[r2SCAN+SOC] Cu2HgSnS4 in Pmn21: theoretical electronic gap between occupied and empty levels = 0.000 eV
[r2SCAN-L] HgZn2Se3 in P3m1: theoretical electronic gap between occupied and empty levels = 0.176 eV
[HISS] Ca5CoO6 in C2/m, F substituting for O (site 2 of 2), 1 in 18: theoretical electronic gap between occupied and empty levels = 2.078 eV, total spin moment per cell = 8 μB, largest local spin magnetic moment μ_spin = 2.774 μB
[AM05] tantalum aluminum carbide Ta₃Al₂C in P4₁32, cubic, Ge incorporated on the Ta sublattice, 1 in every 12 substituted: theoretical electronic gap between occupied and empty levels = 0.000 eV
[DFT (LDA)] Ge₂BiSb₃Te₈ in Cm, monoclinic, neutral missing Te atom (site 4 of 8), cell size N_atoms = 42: theoretical electronic gap between occupied and empty levels = 0.000 eV
[optB88-vdW] lanthanum chromium oxide La₂CrO₆ in C2/c, monoclinic, F incorporated on the O sublattice (site 3 of 3), 1 in every 24 substituted: theoretical electronic gap between occupied and empty levels = 0.000 eV
[optB86b-vdW] Bi₂S₃O₁₂ in C2/c, monoclinic, P incorporated on the O sublattice (site 3 of 6), 1 in every 24 substituted: theoretical electronic gap between occupied and empty levels = 1.180 eV
[DFT (LDA)] GaAlNP in Pmn2₁, orthorhombic, neutral interstitial N, cell size N_atoms = 32 (remark: doubtful: the moment doesn't fit the electron count, so bands are partly filled on this k-mesh): theoretical electronic gap between occupied and empty levels = 0.000 eV